Simulation summary

Er on In's site in bixbyite In2O3 (Ia-3) (C2-symmetric In site, charge +2, no free-carrier scattering) was studied in PBEsol (partly with r²SCAN force constants) + T-matrix and Boltzmann transport (remark: the same calculation in r2SCAN missed its lab check on dopants that give free carriers; the defect's scattering is probably a little low), where its phonon thermal conductivity at room temperature and a defect density of 1 × 10¹⁷ cm⁻³ equals 12.8 W/m·K, its lattice thermal conductivity (LTC) with 1 × 10^18 defects/cm^3 at room temperature equals 12.8 W/m·K, its phonon contribution to the thermal conductivity at room temperature with 1 × 10¹⁹ defects per cm³ equals 12.4 W/m·K, its phonon thermal conductivity at room temperature and a defect density of 1 × 10²⁰ cm⁻³ equals 10.4 W/m·K and its k$_L$ (300 K, defect conc. 1e21 cm⁻³) equals 5.93 W/m·K.
Within r²SCAN + T-matrix and Boltzmann transport, a substitutional tellurium atom in Si (silicon) (neutral, 1e20 defects/cm³) (remark: this method missed its lab check; rough, as its electronic state depends on the k-points; sensitive to a small gap between the defect's levels) is found to have a κ$_L$ (300 K, boundary MFP 20 nm) of 12.7 W/m·K, a κ$_L$ (300 K, boundary MFP 100 nm) of 21.9 W/m·K and a κ$_L$ (300 K, boundary MFP 1000 nm) of 30.3 W/m·K.
A lead-for-gallium substitution in GaN (gallium(III) nitride) (charge -1, no free-carrier scattering, 1e20 defects/cm³, averaged over directions) was studied in PBEsol (partly with r²SCAN force constants) + T-matrix and Boltzmann transport (remark: the same calculation in r2SCAN missed its lab check on dopants that give free carriers; the defect's scattering is probably a little low), where its lattice thermal conductivity at room temperature with defect scattering from force-constant changes only equals 96.1 W/m·K.
Within HSE06 (partly with r²SCAN force constants) + T-matrix and Boltzmann transport, a cobalt-for-tin substitution in tetragonal rutile stannic oxide (neutral, 1 unpaired electron, 1e20 defects/cm³, averaged over directions) (remark: the same calculation in r2SCAN missed its lab check; leaves out scattering by the defect's spin or reorientation) is found to have a κ$_L$ (300 K, boundary MFP 20 nm) of 10.8 W/m·K, a κ$_L$ (300 K, boundary MFP 100 nm) of 19.9 W/m·K and a κ$_L$ (300 K, boundary MFP 1000 nm) of 31.4 W/m·K.
Cr on Zn's site in wurtzite ZnO (P63mc) (charge +1, 3 unpaired electrons, no free-carrier scattering, 1e20 defects/cm³, averaged over directions) was studied in PBEsol (partly with r²SCAN force constants) + T-matrix and Boltzmann transport (remark: the same calculation in r2SCAN missed its lab check on dopants that give free carriers; the defect's scattering is probably a little low; leaves out scattering by the defect's spin or reorientation; the force constants are rough; sensitive to a small gap between the defect's levels), where its lattice thermal conductivity at room temperature with defect scattering from force-constant changes only equals 28.9 W/m·K.
Ta on Al's site in zinc-blende AlAs (F-43m) (charge +2, no free-carrier scattering, 1e20 defects/cm³) was studied in HSE06 (partly with r²SCAN force constants) + T-matrix and Boltzmann transport (remark: the same calculation in r2SCAN missed its lab check on dopants that give free carriers; the defect's scattering is probably a little low; from a small supercell, whose images affect the defect strongly), where its lattice thermal conductivity at room temperature with defect scattering from force-constant changes only equals 41.6 W/m·K.
A cerium-for-gallium substitution in ZnInGaO$_4$ (indium gallium zinc oxide) (R3m, no. 160) (ordered model, charge +1, no free-carrier scattering, averaged over directions) was studied in r²SCAN + T-matrix and Boltzmann transport (remark: this method missed its lab check on dopants that give free carriers; the defect's scattering is probably a little low; the real, disordered material conducts heat much less well), where its phonon thermal conductivity at room temperature and a defect density of 1 × 10¹⁷ cm⁻³ equals 24.0 W/m·K, its lattice thermal conductivity (LTC) with 1 × 10^18 defects/cm^3 at room temperature equals 23.9 W/m·K, its phonon contribution to the thermal conductivity at room temperature with 1 × 10¹⁹ defects per cm³ equals 23.0 W/m·K, its phonon thermal conductivity at room temperature and a defect density of 1 × 10²⁰ cm⁻³ equals 18.9 W/m·K and its k$_L$ (300 K, defect conc. 1e21 cm⁻³) equals 11.1 W/m·K.
Within r²SCAN + T-matrix and Boltzmann transport, interstitial As in beta-Ga2O3 (C2/m) (charge +5, no free-carrier scattering, 1e20 defects/cm³, averaged over directions) (remark: this method missed its lab check on dopants that give free carriers; the defect's scattering is probably a little low) is found to have a lattice thermal conductivity κ$_L$ at room temperature with the defect modeled as a massless force-constant perturbation of 11.6 W/m·K.
K on C's site in 4H-SiC (P63mc) (4H polytype, hexagonal (h) C site, charge +1, 2 unpaired electrons, no free-carrier scattering, 1e20 defects/cm³) was studied in r²SCAN + T-matrix and Boltzmann transport (remark: this method missed its lab check on dopants that give free carriers; the defect's scattering is probably a little low; leaves out scattering by the defect's spin or reorientation), where its phonon thermal conductivity normal to the c-axis at room temperature equals 181 W/m·K and its c-axis lattice thermal conductivity κ$_L$ at room temperature equals 157 W/m·K.
Within r²SCAN + T-matrix and Boltzmann transport, interstitial phosphorus in Ge (germanium) (charge -1, no free-carrier scattering, 1e20 defects/cm³) (remark: this method missed its lab check on dopants that give free carriers; rough, as its electronic state depends on the k-points; rough, as an atom is too loosely held to be harmonic; sensitive to a small gap between the defect's levels) is found to have a κ$_L$ (300 K, boundary MFP 20 nm) of 6.39 W/m·K, a κ$_L$ (300 K, boundary MFP 100 nm) of 11.6 W/m·K and a κ$_L$ (300 K, boundary MFP 1000 nm) of 18.9 W/m·K.
Within r²SCAN + T-matrix and Boltzmann transport, interstitial copper in monoclinic hafnium dioxide (charge +1, no free-carrier scattering, 1e20 defects/cm³, averaged over directions) (remark: this method missed its lab check on dopants that give free carriers; the defect's scattering is probably a little low; the host's anharmonic force constants fit less well than usual) is found to have a κ$_L$ (300 K, boundary MFP 20 nm) of 4.91 W/m·K, a κ$_L$ (300 K, boundary MFP 100 nm) of 7.41 W/m·K and a κ$_L$ (300 K, boundary MFP 1000 nm) of 10.1 W/m·K.
Interstitial Ni in zinc-blende InP (F-43m) (charge +1, 1 unpaired electron, no free-carrier scattering, 1e20 defects/cm³) was studied in PBEsol (partly with r²SCAN force constants) + T-matrix and Boltzmann transport (remark: the same calculation in r2SCAN missed its lab check on dopants that give free carriers; the defect's scattering is probably a little low; leaves out scattering by the defect's spin or reorientation; from a small supercell, whose images affect the defect strongly; sensitive to a small gap between the defect's levels), where its lattice thermal conductivity κ$_L$ at room temperature with the defect modeled as a massless force-constant perturbation equals 22.7 W/m·K.
Within HSE06 (partly with r²SCAN force constants) + T-matrix and Boltzmann transport, C on In's site in wurtzite InN (P63mc) (charge +1, C relaxed off the site, no free-carrier scattering, 1e20 defects/cm³, averaged over directions) (remark: the same calculation in r2SCAN missed its lab check on dopants that give free carriers; the defect's scattering is probably a little low; from a small supercell, whose images affect the defect strongly; rough, as an atom is too loosely held to be harmonic) is found to have a κ$_L$ (300 K, boundary MFP 20 nm) of 7.77 W/m·K, a κ$_L$ (300 K, boundary MFP 100 nm) of 12.8 W/m·K and a κ$_L$ (300 K, boundary MFP 1000 nm) of 16.5 W/m·K.
Within PBEsol (partly with r²SCAN force constants) + T-matrix and Boltzmann transport, interstitial nitrogen in α-aluminium oxide (R$\bar{3}$c, no. 167) (charge +3, no free-carrier scattering, 1e20 defects/cm³, averaged over directions) (remark: the same calculation in r2SCAN missed its lab check on dopants that give free carriers; the defect's scattering is probably a little low) is found to have a κ$_L$ (300 K, boundary MFP 20 nm) of 9.53 W/m·K, a κ$_L$ (300 K, boundary MFP 100 nm) of 14.7 W/m·K and a κ$_L$ (300 K, boundary MFP 1000 nm) of 21.8 W/m·K.